Computed values

According to r2SCAN meta-GGA, SnPd15Te16 (P-3m1) has a unit cell dimension a of 8.460 angstrom and a c-axis length of 11.50 angstrom.
According to r2SCAN meta-GGA, a substitutional hafnium impurity at the zirconium site in NaZr2AsTe2 (R-3m) (1 in 8) has a unit cell dimension a of 4.018 angstrom, a c-axis length of 32.46 angstrom, a ⟨dNN⟩ (dopant site, 6-fold coordination) of 2.815 angstrom and a volumetric strain based on volume per atom of -0.247 %.
At the r2SCAN meta-GGA level, HfFe5B2 (Immm) shows a unit cell dimension a of 3.186 angstrom, a unit-cell edge length b of 6.573 angstrom and a c-axis length of 8.436 angstrom.
According to r2SCAN meta-GGA, Sr2CaP4 (Cc) has a unit cell dimension a of 5.653 angstrom, a unit-cell edge length b of 17.38 angstrom and a c-axis length of 7.670 angstrom.
According to r2SCAN meta-GGA, a substitutional iridium impurity at the aluminum site in B2 nickel monoaluminide (Pm-3m) (1 in 16) has a unit cell dimension a of 2.868 angstrom, a ⟨dNN⟩ (dopant site, 8-fold coordination) of 2.561 angstrom and a volumetric strain based on volume per atom of 0.483 %.
At the r2SCAN meta-GGA level, a substitutional silver impurity at the palladium site (site 2 of 3) in Sr2Pd4CuGe3 (C222) (1 in 12) shows a unit cell dimension a of 6.173 angstrom, a unit-cell edge length b of 6.183 angstrom, a c-axis length of 10.24 angstrom, a ⟨dNN⟩ (dopant site, 4-fold coordination) of 2.625 angstrom and a volumetric strain based on volume per atom of 0.602 %.
According to HSE06 hybrid DFT, BiF2Cl (Cmcm) has a unit cell dimension a of 3.837 angstrom, a unit-cell edge length b of 10.27 angstrom, a c-axis length of 7.168 angstrom, a calculated density of 6.639 g/cm^3, an average nearest-neighbor distance of 2.472 angstrom and a shortest interatomic distance d_min of 2.373 angstrom.
According to r2SCAN meta-GGA, SrAg3Ga9 (P-1) has a unit cell dimension a of 5.789 angstrom, a unit-cell edge length b of 7.084 angstrom and a c-axis length of 7.093 angstrom.
At the r2SCAN meta-GGA level, a substitutional palladium impurity at the zinc site in wurtz-stannite CZSiS (1 in 4) shows a unit cell dimension a of 7.364 angstrom, a unit-cell edge length b of 6.330 angstrom, a c-axis length of 6.156 angstrom, a ⟨dNN⟩ (dopant site, 4-fold coordination) of 2.422 angstrom and a volumetric strain based on volume per atom of 0.103 %.
At the r2SCAN meta-GGA level, a substitutional chlorine impurity at the tellurium site in AgInSnTe4 (I-4) (1 in 20) shows a unit cell dimension a of 6.314 angstrom, a c-axis length of 12.39 angstrom, a ⟨dNN⟩ (dopant site, 3-fold coordination) of 2.818 angstrom and a volumetric strain based on volume per atom of 0.186 %.
At the r2SCAN meta-GGA level, a substitutional lithium impurity at the germanium site in germanium(IV) selenide (I-42d) (1 in 10) shows a unit cell dimension a of 5.745 angstrom, a c-axis length of 9.946 angstrom, a ⟨dNN⟩ (dopant site, 4-fold coordination) of 2.557 angstrom and a volumetric strain based on volume per atom of -2.995 %.
According to r2SCAN meta-GGA, a substitutional gold impurity at the nickel site in Mg2Sc3Ni3 (P6_3/mcm) (1 in 12) has a unit cell dimension a of 7.729 angstrom, a c-axis length of 5.405 angstrom, a ⟨dNN⟩ (dopant site, 11-fold coordination) of 2.883 angstrom and a volumetric strain based on volume per atom of 1.539 %.
At the r2SCAN meta-GGA level, a substitutional cadmium impurity at the palladium site (next to 2 Mg, 4 Mn and 6 Pd) in MgMn2Pd5 (C2/m) (1 in 20) shows a unit cell dimension a of 5.723 angstrom, a unit-cell edge length b of 5.723 angstrom, a c-axis length of 7.953 angstrom, a ⟨dNN⟩ (dopant site, 12-fold coordination) of 2.829 angstrom and a volumetric strain based on volume per atom of 1.048 %.
According to r²SCAN+rVV10, SnSbTe3 (P21/m) has a unit cell dimension a of 7.285 angstrom, a unit-cell edge length b of 4.237 angstrom and a c-axis length of 10.51 angstrom.
At the r2SCAN meta-GGA level, Ni substituting for Fe in Fe3Al2Ge (P63/mmc) (1 in 18) shows a unit cell dimension a of 4.869 angstrom, a c-axis length of 7.549 angstrom, a ⟨dNN⟩ (dopant site, 12-fold coordination) of 2.610 angstrom and a volumetric strain based on volume per atom of -0.269 %.
At the r2SCAN meta-GGA level, YIrO4 (P2_1/c) shows a unit cell dimension a of 7.548 angstrom, a unit-cell edge length b of 5.302 angstrom, a c-axis length of 7.321 angstrom, a calculated density of 7.922 g/cm^3, an average nearest-neighbor distance of 1.986 angstrom and a conventional-cell β of 99.04 °.